Computed values

3C-CSi [F-43m], Pb at the C position, uncharged by PBEsol (partly with r²SCAN force constants) + T-matrix (remark: not checked against measurements) -> resonance frequency for phonon scattering 2.8 THz
diamond (C), substitutional La atom, in the q = -1 charge state by PBEsol (partly with r²SCAN force constants) + T-matrix (remark: not checked against measurements; from a small supercell, whose images affect the defect strongly) -> resonance frequency for phonon scattering 4.0 THz